DFT results

According to r2SCAN+rVV10, Bi2TlRb2Cs [Ibam] has an average Cs Bader charge of 0.65 e, an average Rb Bader charge of 0.73 e, an average Tl Bader charge of -0.02 e and an average Bi Bader charge of -1.05 e.